F_O in amorphous Ga-Zn oxide (Ga:Zn = 5:1), O position with first-shell Ga at 1.82, 1.84, 1.95 Å in the undefected host, EF at the CB minimum, (1/2)F2 and (1/2)O2 as energy references; r2SCAN (remark: a learned potential made the glass; not checked against measurements; one site in one model; may include the glass's own relaxation; includes a lasting rearrangement of the glass); formation energy (charge +1): -0.60 eV
Mo-site Hf next to a S-site O in an unsupported 2H-MoS2 monolayer; r²SCAN+rVV10 + spin-orbit coupling (remark: such values missed their lab check); transition level above valence band (+1/0): -0.25 eV; transition level below conduction band (+1/0): 1.98 eV; transition level relative to the vacuum level (+1/0): -6.37 eV; transition level above valence band (0/-1): 0.75 eV; transition level below conduction band (0/-1): 0.98 eV; transition level relative to the vacuum level (0/-1): -5.38 eV
rupture of the Si–N linkage upon H2F3⁻ attack on Si(NHSiH3)(OH)2–NHSiH3 (a molecular model of silicon nitride) in aqueous media, 3 added explicit waters, c(etchant) = 1 mol/L, along the associative path; r²SCAN-D4/SMD//B3LYP-D4 (remark: this method missed its lab check); Gibbs energy of the reactant complex relative to the separated reactants (25 °C): 1.4 kJ/mol; Gibbs energy of the first transition state relative to the separated reactants (Si-F forms and H transfer, 25 °C): 42.8 kJ/mol; Gibbs energy of the intermediate relative to the separated reactants (adduct, 25 °C): -14.8 kJ/mol; Gibbs energy of the second transition state relative to the separated reactants (Si-N breaks, 25 °C): -7.4 kJ/mol; Gibbs energy of the product complex relative to the separated reactants (25 °C): -58.0 kJ/mol
GaN, O_N–v_N complex, N↑ − N↓ equivalent to 1 μB at q = +1 and 0 μB at q = 0; DD-r²SCAN + one-dimensional multiphonon theory with HSE06 coupling (remark: such values missed their lab check badly, and real capture can be far faster); direct multiphonon capture cross-section at 300 K (electron capture at charge +1): 2.2e-14 cm²
amorphous oxide of In and Zn in the atomic ratio 2:1, In atom (bonded to 4 O at 2.03 to 2.09 Å), pristine structure from quench run 8; HSE06 on r²SCAN geometries (remark: such values missed their lab check, which had only other elements; a learned potential made the glass); quadrupole coupling C_Q of ¹¹⁵In: 254 MHz
borophosphosilicate glass with three B and two P to 14 Si (modelled as Si28B6P4O75), reaction P-O + H2S → P-SH + H-O of one molecule with one P-O bond, at one 1.56 Å bond picked as typical, with the attacked P bonded to 4 O, and the leaving O to 1 P and 1 Si at an angle of 134° to the bond; PBE0-D3(BJ) on r²SCAN+rVV10 geometries (remark: the glass is a bond-switching model; the highest of 2 saddles; a higher saddle may lie on the way); calculated gap of the cell at Γ (at the transition state): 4.14 eV
amorphous oxide of In and Zn in the atomic ratio 1:5, Zn atom (bonded to 3 O; to 4 O without the defect; 3.88 Å from the defect) at an O vacancy holding one H (charge -1; as H on metal; the missing O was bonded to 4 Zn; nearest metals Zn at 1.9 Å, Zn at 1.9 Å, Zn at 2.0 Å, Zn at 2.5 Å and In at 3.0 Å); r2SCAN (remark: not checked against measurements; a learned potential made the glass; it may ionize in a larger cell; metals trap two of the electrons, and in HSE06 such forms are almost never as stable as charge +1; without the cell's charged background, about 0.2 eV higher per unit of positive charge; with the core hole its sign may differ); initial-state Zn 1s binding-energy shift (relative to its element's mean in the defect-free film): 0.31 eV; initial-state Zn 1s binding-energy shift (relative to the same atom without the defect): 0.10 eV
gaseous RuCl4, name: ruthenium tetrachloride; binary-encounter-Bethe (BEB) theory on G0W0 levels//ωB97X-D3(BJ) (remark: not checked against measurements; a ground state's spin is unsure); peak total electron-impact ionization cross section: 18.7 Å²; electron energy at the peak of the ionization cross section: 71 eV
amorphous oxide of In and Zn in the atomic ratio 1:1, In atom (bonded to 5 O; to 6 O without the defect; 2.46 Å from the defect) at an O vacancy (charge +2; the missing O was bonded to 3 In and 1 Zn; nearest metals Zn at 1.8 Å, In at 2.5 Å, In at 2.7 Å, In at 2.7 Å and Zn at 3.0 Å); r2SCAN (remark: not checked against measurements; a learned potential made the glass; includes a lasting rearrangement of the glass; without the cell's charged background, about 0.2 eV higher per unit of positive charge; with the core hole its sign may differ); initial-state In 1s binding-energy shift (relative to its element's mean in the defect-free film): 0.44 eV; initial-state In 1s binding-energy shift (relative to the same atom without the defect): 0.33 eV
CdTe (F-43m), interstitial Cu at the perfect screw dislocation, Burgers vector 1/2⟨110⟩, line along ⟨110⟩, core structure: shuffle set, in the middle of a six-membered ring, one defect per 18.5 Å of line; dielectric-dependent r²SCAN hybrid on r²SCAN geometries (remark: the same calculation in r2SCAN missed its lab check in Si; the core shifts or is rebuilt, so it depends on the defects' spacing); binding energy to the dislocation (positive if they attract, charge +1): 0.69 eV
one S atom on free-standing monolayer 1H-WS2 with two S vacancies, one in each face and as close as they can be; RPBE-D3(0) on r²SCAN+rVV10 geometries (remark: r2SCAN+rVV10 missed the one such barrier measured; bonds of the sheet break open; only between two bound sites, not for getting free; assumes that the spin changes freely; leaving the opening costs more; changing places with one of the sheet's atoms may be far easier; partly strain, at r2SCAN+rVV10's lattice constant); barrier to pass through the sheet from where it lands: 3.43 eV
ZrO2 (Pca21), polar orthorhombic structure, axes b < c < a, in shear on (001) along [100], other stresses relaxed; PBEsol (remark: the same calculation in r2SCAN missed its lab check; the functionals may not fail in the same way); ideal shear strength (first peak of the true stress): 5.02 GPa
acid hydrolysis of the Si-O bond in Si(OH)3-OH by aqueous H3O⁺, no added explicit waters, c(etchant) = 1 mol dm⁻³, via an associative pathway; ωB97M-V/C-PCM//B3LYP-D4 (remark: this method missed its lab check; with so few waters the barrier may be far off); Gibbs energy barrier at 25 °C (largest rise from the reactants or any minimum reached first): 39.1 kJ/mol; log10 of the Eyring rate per bond in s⁻¹ (25 °C, 1 mol/L of etchant): 5.9
hydroxylated (0001) surface of hexagonal La2O3 with 10.0 OH groups per nm², surface O atom (bonded to O and 3 La; 2.7 Å below the adsorbate-free surface's top heavy atom) beside reacted ClF3 (split into ClF2 (on La) and F (on La)), adsorbed at a surface density of 0.83 × 10¹⁴ per cm²; PBEsol ΔSCF on r²SCAN+rVV10 geometries (remark: its lab check passed, but had no case like this; one of several forms of this termination; the surface is metastable, as it has a lower form; other products may be lower; a little less sure, as it converged slowly); core-level O 1s binding energy (from the vacuum level of the adsorbate-free surface, calibrated to one measured line): 535.21 eV
Si0.5Ge0.5(100)-(2×1), with one Cl on each dimer atom, one impact of a neutral 35 eV Ar atom, incident along the normal, aimed at a point 0.1 Å from the middle of the widest gap between the top atoms, on a line that passes 1.85 Å from Ge 1.2 Å below the top and 0.23 Å from Ge 2.5 Å below the top, slab at 0 K, depths below the host's highest atom, negative above it; r²SCAN molecular dynamics (remark: the slab is thin for this impact; one trajectory, not a mean); depth of the projectile (at 1 fs): -4.56 Å; depth of the projectile (at 6 fs): -3.91 Å; depth of the projectile (at 11 fs): -3.26 Å; depth of the projectile (at 16 fs): -2.61 Å; depth of the projectile (at 21.1 fs): -1.96 Å; depth of the projectile (at 26.2 fs): -1.31 Å
SiO2 on Si0.75Ge0.25(110) coherently strained to Si, Si dangling bond (backed by three Si, a centre of the Pb family) near the interface, 0.7 Å into the Si0.75Ge0.25 from interface 2, total charge 0, reaction: Si-H → H in one of that atom's back bonds; HISS + transition-state theory with a kT/h prefactor (remark: one path at one site in one model; the same calculation in HSE06 missed its lab check); log10 of the zero-point-corrected forward rate per second (at 125 °C): -14.2; log10 of the zero-point-corrected forward rate per second (at 400 °C): -2.9